First-principles data

compound; space group; case; theory; remark; result
Mg2MnGaN4; Pmn21; -; DFT-PBEsol; -; largest single-site spin moment (m_max) 1.546 μB
Hf9Zr3N5F; Cm; middle pair; HISS; -; density of states within about 0.4 eV of the Fermi energy 0.326 states/eV per atom
orthorhombic MnAl6; -; Pt_Al center (site 2 of 3), 1 in 24; DFT-r2SCAN; -; "unit cell dimension a 7.441 angstrom; cell parameter along the b axis 6.413 angstrom; c-axis length 8.757 angstrom; avg. dopant–NN distance (11 neighbors) 2.710 angstrom; change in average atomic volume -0.125 %"
(110) LiMgPdSn-type TiFeCoSn surface; -; 8.5 Å film; r2SCAN+rVV10; doubtful; specific surface energy 1.9 J m-2
(10-10) InBiSe2 surface; R-3m; 8.5 Å film; PET-OMat-S (machine-learned potential); -; specific surface energy 0.3 J m-2
(11-20) CsPbBiCl6 surface; P312; 11.0 Å film; DFT-r2SCAN; -; calculated E_gap 3.7 eV
MgZrSc5Sn; Amm2; -; PET-OMat-S (machine-learned potential); -; formation energy from the elements -0.2 eV atom⁻¹
(010) ordered Hg0.5Zn0.5S surface; Cm; 5.9 Å film; DFT-r2SCAN; -; electron affinity (EA) 4.2 eV
Ta4NbCN4; P3m1; -; DFT-HSE06; -; density of states within about 0.4 eV of the Fermi energy 0.238 states/eV per atom
(11-20) Ba4N2HBr surface; R-3m; 8.0 Å film; DFT-r2SCAN; -; calculated E_gap 1.3 eV
Hf3ZrTaS10; P3m1; -; vdW-DF-C09; -; density of states within about 0.4 eV of the Fermi energy 0.190 states/eV per atom
CaAuBi; Cmc2_1; Cd_Au center, 1 in 8; rev-vdW-DF2; doubtful: it includes the strain energy of another functional's geometry; substitutional energy 1.0 eV